Computed values

Within r2SCAN, Zr2Pt3Al5 in Cmc21 is found to have a formation energy of -1.04 eV per atom.

Within r2SCAN, V6Mo5Fe in Immm is found to have a log moment slope with log volume of 5.39 and a hydrostatic bulk modulus of 214 GPa.

Li3Nd2YSe6 in C2/m was studied in r2SCAN, where its volume equals 24.4 Å³ per atom.

C6H8N4O6S2 in C2/c was studied in r2SCAN + spin-orbit coupling, where its valence spin splitting equals 0.00 meV, its valence spin splitting coefficient α equals 0.00 eV Å, its conduction spin splitting equals 0.00 meV and its conduction spin splitting coefficient α equals 0.00 eV Å.